HfZrN2 (space group P4/mmm) | DFT (PBE) | mean atomic volume: 11.8 A^3/atom